formula  functional  density [g/cm³]  cohesive energy of the solid [eV atom⁻¹]  D(E_F) [per eV per atom]
L12 MnNi3  r²SCAN  8.59  4.50  0.44